First-principles data

crystal & space group & method & average distance from Ni to its 6 nearest neighbors [Å] \\
\hline
NiRu7Si12 & C222 & DFT-r2SCAN & 2.379 \\